First-principles data

Ge diffusion along the coincidence interface of Ir(111) with O-terminated α-quartz SiO2(0001), matched at 13:4 surface cells, rotated by 13.9°, SiO2 strained by -0.4% and -0.4% by r2SCAN (remark: this method missed its lab check; an idealized interface) => migration barrier of the pair of substitutional Ge and a vacancy on Ir sites (along [-101]) 2.60 eV, migration barrier of the pair of substitutional Ge and a vacancy on Ir sites (along [1-21]) 2.60 eV